Simulation summary

Compound; Symmetry; Case; Method; Remark; Average DOS within approximately ±0.4 eV of the Fermi level [states/eV per atom]; DOS spin polarization near EF [%]; Highest spin magnetic moment among all atomic sites [μB]
monoclinic MnFeCo2Si2; No. 14; 2 + 2 superlattice; HSE06; doubtful: the cell isn't fully relaxed; 0.190; 39.62; 3.783